First-principles data

Crystal, System, Theory, Remark, Largest deviation of a cell angle from 90° [degrees]
rock-salt MgO with 4 Ba for Mg in 16 formula units, "one quasi-random cell, stress-free, space group P1, pseudocubic axes a ≤ b ≤ c", r²SCAN+rVV10, not checked against measurements; the rock-salt cell is probably only metastable; the rock-salt cell is partly reconstructed, 5.2